| compound | symmetry | case | functional | remark | result |
|---|---|---|---|---|---|
| amorphous InGaZnO4 with an amorphous HfO2 overlayer | - | Hf atom (bonded to 5 O at 2.05 to 2.12 Å; 2.1 Å from the defect's centre; 1.3 Å into the amorphous HfO2 from the interface) at an O vacancy (charge 0; 1.8 Å into the amorphous HfO2 from the interface) in a stack | HSE06 ΔSCF | atoms' shifts narrowly missed their lab check; one small model of the interface; this charge may be bound only by the small cell; the frozen core made Hf's shifts 21% too large in test molecules | Hf 4f core-level shift relative to the same atom in the defect-free structure -0.72 eV |
| monoclinic ZrO2 | P21/c | Hf on Zr's site next to La on Zr's site, charge 0, spin 1/2, about C1 symmetry, nucleus: Zr with 7 O at 2.04 to 2.25 Å, 3.19 Å from the atom with the most spin | r²SCAN on HSE06 geometries | a lower, rearranged state exists; the isotropic part lacks core polarization; in a test radical the isotropic part was over 25% off the all-electron value | b(⁹¹Zr) (axial hf coupling, A∥ = a + 2b) 0.18 MHz |
| HZO | Cmmm | substitutional Be on the Zr site | r2SCAN | - | shortest Be–O separation, defect charge +3 1.56 angstrom; distance of the Be atom from the lattice site, charge +3 1.31 angstrom; shortest Be–O separation, defect charge +2 1.61 angstrom; distance of the Be atom from the lattice site, charge +2 0.94 angstrom; shortest Be–O separation, defect charge -1 1.58 angstrom; distance of the Be atom from the lattice site, charge -1 1.07 angstrom |
| diamond (carbon) | - | pair made of a lattice vacancy and Sn at a substitutional site, total magnetic moment 2 μB for q = 0 and 1 μB for q = -1 | HISS | - | ΔQ (0/-1) 0.18 amu^½ Å; largest atomic displacement between the 0 and -1 charge states 0.01 angstrom |
| a-In-Ga-O (cation ratio In:Ga = 1:1) | - | Ga atom (bonded to 5 O; 3.75 Å from the defect) at an O vacancy with one H 4.3 Å away (charge -1; as H on metal; the missing O was bonded to 1 In and 2 Ga; the metals nearest to the vacant site are Ga at 1.6 Å, Ga at 1.7 Å, In at 1.8 Å, Ga at 2.7 Å and Ga at 4.2 Å) | r2SCAN | such values missed their lab check; a learned potential made the glass; metals trap two of the electrons, and in HSE06 such forms are almost never as stable as charge +1 | ⁷¹Ga NMR quadrupolar coupling parameter C_Q 13.2 MHz; quadrupolar asymmetry parameter ηQ 0.67 |
| H* on Si-terminated TaSi2(10-12) with Cl preadsorbed at a coverage of 9.2 nm⁻² | - | slab cell with a surface area of 1.53 nm² | rev-vdW-DF2 | the surface itself rearranges; the layer has a lower arrangement that the search missed; may include a further rebuilding of the surface; the layer is metastable | sum of net atomic Bader charges over the adsorbate -0.58 e; ΔΦ (after minus before adsorption) 0.00 eV; top harmonic vibrational frequency of the adsorbed species 1592 cm^-1 |
| aluminum nitride | - | pair made of substitutional Mg on the Al site and substitutional C on the N site, charge +1, spin 1/2, about C1 symmetry, nucleus: Al with 3 N at 1.86 to 1.88 Å and 1 C at 1.93 Å, 1.93 Å from the atom with the most spin | r²SCAN on HSE06 geometries | this charge is never the stable one; the isotropic part lacks core polarization | ²⁷Al isotropic hyperfine coupling constant -27.7 MHz; axial part b of the aluminum-27 hyperfine interaction (A∥ = A_iso + 2b) -0.45 MHz |
| hydroxylated α-Al2O3(0001), with 5.1 terminal OH and 5.1 bridging OH per nm² | - | Cl atom (in ClH2Si; bonded to Si; accepting an H bond from O) of reacted SiH2Cl2 (split into ClH3OSi (with OH from the slab, with no bond to the surface) and Cl (on Al)), coverage 0.73 per nm² | PBEsol ΔSCF on r²SCAN+rVV10 geometries | not checked against measurements; other products may be lower | Cl 2p3/2 XPS chemical shift referenced to the Cl atom bonded to Si in the free SiH2Cl2 molecule -1.25 eV |
| hydroxylated monoclinic HfO2(001), with 7.6 bridging OH per nm² | - | C atom (bonded to 3 H and O) of intact adsorbed MeOH, coverage 0.95 per nm² | r²SCAN on r²SCAN+rVV10 geometries | - | ground-state Bader charge of C 0.44 e; atoms-in-molecules (AIM) charge on C with the core vacancy present and its charge counted -0.60 e; adsorbate Bader electron gain in the core-hole state (overstates charge transfer) 0.12 |
| reaction Ir(MeCp)(cod)* → Ir(cyclo[CCH2CH2CHCHCH2CH2CH])(MeCp)* + H* on Ir(111) precovered with 3.7 N per nm² | - | 1.61 nm² cell, cod: 1,5-cyclooctadiene | harmonic transition-state theory on RPBE//rev-vdW-DF2 | an adsorbate's ring lies on the surface, and has nearly left its metal | log10 of the reverse rate constant in s⁻¹ at 300 °C, per site at unit coverages 5.5 |
| a-Ga-Zn-O (cation ratio Ga:Zn = 2:1) | - | O atom (bonded to 3 Ga; 2.77 Å from the defect) at an O vacancy holding one H (charge +1; as H on metal; the missing O was bonded to 2 Ga and 1 Zn; nearest metals Zn at 1.9 Å, Ga at 2.0 Å, Ga at 2.5 Å, Ga at 3.1 Å and Ga at 3.2 Å) | HSE06 on r²SCAN geometries | such values missed their lab check; a learned potential made the glass | ¹⁷O quadrupole coupling constant (C_Q) 6.86 MHz |
| the reaction SiHCl3* → SiCl3* + H* on Ru/Si-terminated CsCl-type RuSi(110) precovered with 7.2 Cl per nm² | - | 0.97 nm² cell | RPBE//rev-vdW-DF2 | the layer rearranges into a higher form than its reference, and a lower one may exist; a lower path may have been missed; DFT didn't follow the whole path | energy of the activated complex relative to the reactant in the gas phase 2.37 eV |
| the reaction Zr(CH3)F3* → ZrF3* + CH3* on Al-terminated D023-ZrAl3(110) | - | - | harmonic transition-state theory on rev-vdW-DF2 | this method missed its lab check on barriers | log10 of the forward rate coefficient in s⁻¹ at 200 °C 2.9; log10 of the forward rate coefficient in s⁻¹ at 300 °C 4.8; log10 of the forward rate coefficient in s⁻¹ at 400 °C 6.2; log10 of the reverse rate constant in s⁻¹ at 300 °C, per site at unit coverages 8.6 |
| interstitial N2 molecule in a-InGaZnO of composition In:Ga:Zn = 2:1:2 | - | relative to N2 gas with EF at the conduction band minimum, for a void-adjacent site whose q = 0 configuration is molecular N2 with neither N metal-bound | DD-PBE0 | a learned potential made the glass; not checked against measurements; without dispersion; one site in one model; includes a lasting rearrangement of the glass | defect formation energy E^f[X^q] for q = 0 1.72 eV |
| a-In2O3 | - | O atom (bonded to 3 In at 2.01 to 2.11 Å), defect-free quenched configuration #7 | r2SCAN | such values missed their lab check; a learned potential made the glass | ¹⁷O quadrupole coupling constant (C_Q) 5.12 MHz; quadrupolar asymmetry parameter ηQ 0.34 |
| amorphous Ga-Zn oxide (Ga:Zn = 5:1) | - | Ga atom (bonded to 5 O at 1.87 to 2.07 Å), defect-free, quenched sample 4 | r2SCAN | such values missed their lab check; a learned potential made the glass | ⁷¹Ga NMR quadrupolar coupling parameter C_Q -20.5 MHz; quadrupolar asymmetry parameter ηQ 0.38 |